Computed values

Crystal  System  Method  Remark  Binding energy of the dissolved species in the host (free gas as zero, negative if bound) [eV]
vitreous As2Se3  one Ar atom, most stable site in a single supercell, center 3.25 Å from the nearest unperturbed host atom, shortest guest–host distance d(Ar–Se) = 3.57 Å  rev-vdW-DF2 on r²SCAN+rVV10 geometries  not checked against measurements; a learned potential made the glass  -0.16